crystal, space group, case, theory, remark, result
non-crystalline InGaZnO₄, -, "O atom (neighbours Ga at 1.89 Å (which has 4 O), Zn at 2.05 Å (3 O), In at 2.18 Å (6 O), Zn at 2.23 Å (4 O); 3.64 Å from the defect) at an O vacancy holding one H (charge +1; as H on metal; the missing O was bonded to 2 Ga and 1 Zn; nearest metals Ga at 1.8 Å, Zn at 2.0 Å, Ga at 2.8 Å, Zn at 3.2 Å and In at 3.3 Å)", LAK on r²SCAN geometries, such values missed their lab check; a learned potential made the glass, quadrupole coupling C_Q of ¹⁷O 2.22 MHz; field-gradient asymmetry η 0.82
trivalent silicon defect bonded to three Si atoms near the interface of HfO₂/SiO₂ on Si(001), -, "0.6 Å into the Si from interface 4, the lower (001) face of Si against SiO2, total charge 0, reaction: Si-H → bare Si + H on a nearby anion", HISS + transition-state theory with a kT/h prefactor, one path at one site in one model; the products have a lower arrangement; the same calculation in HSE06 missed its lab check, log10 of the zero-point-corrected reverse rate per second (at 125 °C) 10.8; log10 of the zero-point-corrected reverse rate per second (at 400 °C) 11.9
0.5 ML O(3-fold hollow)/Mo(110)-(2×1), -, "N atom (bonded to 2 C) of intact adsorbed 1,2,4-triazole, adsorption density 0.89 nm⁻²", r²SCAN ΔSCF on r²SCAN+rVV10 geometries, "its lab check passed, but had no case like this", "core-level N 1s binding energy (from the Fermi level, calibrated to one measured line) 399.11 eV"
P in place of one N atom in the top plane of the TiN(100) surface, -, P shifts off the site during geometry optimization, r²SCAN+rVV10 on rescaled rev-vdW-DF2 geometries, the same calculation in rev-vdW-DF2 missed its lab check on pure metals, "substitution energy (P taken from gaseous PH3 minus 3/2 H2, N returned to gaseous NH3 minus 3/2 H2) -0.24 eV; segregation energy (from the like site 4.3 Å deep, negative if this site is favored) -3.89 eV"
interstitial H atom at the Σ5 (310)[001] symmetric tilt boundary of fluorite-structured NiSi₂, -, 0.92 nm² per solute atom, DFT (PBEsol), not checked against measurements; the fracture surfaces are metastable; the cut leaves faces that lie above the crystal's plain ones, Rice-Wang change in the work of separation per solute atom (negative if embrittling) (solute at its most stable site on either fracture surface) -0.73 eV
"In-Ga-Zn oxide (amorphous, 2:3:1 metal atomic ratio)", -, "In atom (bonded to 6 O; 3.66 Å from the defect) at an O vacancy holding one H (charge +1; as H on metal; the missing O was bonded to 1 In and 2 Ga; nearest metals Ga at 1.7 Å, In at 2.0 Å, Ga at 2.8 Å, Ga at 2.9 Å and Ga at 3.3 Å)", HSE06 on r²SCAN geometries, "such values missed their lab check, which had only other elements; a learned potential made the glass", quadrupole coupling C_Q of ¹¹⁵In 365 MHz
gas-phase dissociative electron attachment e⁻ + AlMe(SiMe3) → Al(SiMe3)⁻ + CH3, -, -, PBE0-D3(BJ)//ωB97X-D3(BJ), not checked against measurements, thermochemical threshold energy at 0 K 1.63 eV
PdSbSe, P2₁3, at the r2SCAN equilibrium geometry, PBEsol + Boltzmann transport with a constant mean free path, the same calculation in r2SCAN missed its lab check; the mean Hall coefficient's sign depends on the scattering that is assumed, ordinary weak-field Hall coefficient at 295 K (negative if electron-like) 4.45 ×10⁻¹⁰ m³/C
one nitrogen atom introduced into the amorphous TaN structure, -, "one structural model, bottleneck (highest saddle) of the easiest percolating pathway, distances to Ta: 1.96, 2.29, 2.36 Å, zero-point energy neglected", r2SCAN meta-GGA, "not checked against measurements; the glass itself settled at a site, which makes this unsure; a most stable site has a host atom moved to another place, and a lower one may have been missed; exchange with the host's own atoms wasn't searched, and may be easier; for H in metallic glasses such barriers are mostly above the measured ones; a learned potential made the glass", activation energy of diffusion 2.62 eV
"the aqueous conversion of [MnF(OH)(H2O)4] (octahedral, sextet) to [MnF(OH)(H2O)2] (tetrahedral, sextet)", -, balanced by liquid water, LC-ωPBE-D3(BJ)/SMD//B3LYP-D4 with no outer waters, not checked against measurements, standard Gibbs energy change at 25 °C -12.1 kJ/mol
"C2H2 adsorbed on Si(100)-(2×1), with one H on each dimer atom", -, "coverage 0.85 per nm², reacted: 2 of its C on 1 Si, inserted into a surface bond, and in the surface 1 Si-Si bond opened", ωB97M-V//r²SCAN+rVV10, not checked against measurements; other products may be lower, reactive adsorption energy from the gas (negative if exothermic) -2.08 eV
Cu, Fm3̄m, "free-standing (110) nanofilm (thickness 0.88 nm), at 300 K, for charge transport in the [001] direction in a slab of 7 atomic planes", r2SCAN meta-GGA, not checked against measurements, ballistic conductance per width 10.9 G₀/nm; ballistic conductance per cross-sectional area 0.955 ×10¹⁵ S/m²; ratio to the bulk's ballistic conductance per area 0.863; ratio to the bulk's conductivity (at the same constant relaxation time) 0.760
a free-standing (111) film of 5 cation layers cut from polar orthorhombic (Pca21) ZrO2, -, "polar axis c, with 4 × (O replaced by 2 F) on each face per 46 Å² cell", one-shot HSE06 on r²SCAN+rVV10 orbitals and geometries, not checked against measurements, "energy of the crystal that it was cut from relative to the bulk monoclinic (P21/c) phase 62.4 meV per cation; change in ionisation energy from the bare film (from the bulk band edge, mean of both faces) 1.43 eV"
α-cristobalite SiO₂(101) slab with single (Q3) silanols at a coverage of 4.9 nm⁻², -, "C atom (in C7H5O2Ru; bonded to H, 2 C and Ru; one of 5 alike) of the adsorbed product of the step O-H* + RuCpEt(CO)2 → O-Ru(C5H5)(CO)2* + C2H6, adsorption density 0.61 nm⁻²", HSE06 ΔSCF on r²SCAN+rVV10 geometries, not checked against measurements; the product may have lower forms, "core-level C 1s binding-energy shift (relative to C bonded to H, 2 C and Ru in gaseous RuCpEt(CO)2) 0.71 eV"
substitutional N on the O site at the 180° domain wall lying in the (100) plane of tetragonal PbTiO₃, -, "under SrTiO₃ epitaxial constraint on a and b, charge state -1, defect at (0, 0.5, 0.5) in paraelectric-cell coordinates, wall area per defect 65 Å², wall advancing as a flat plane", r²SCAN+rVV10, not checked against measurements, barrier for the same area of wall without the defect 0.317 eV
"AlN in the flat-layer P6_3/mmc-type hexagonal structure (planarity imposed), 4.17% of cation sites occupied by In", -, "0 GPa, Al₄₆In₂N₄₈ quasirandom supercell, single configuration", DFT-LDA, not checked against measurements, lattice constant a 3.292 Å; lattice constant c 4.152 Å